{"compound": "Rb2SeCl4", "space_group": "I4/mmm, tetragonal", "method": "r2SCAN+rVV10", "electron eff. mass (ab plane) [m0]": 0.62, "me*[001] [m0]": 25}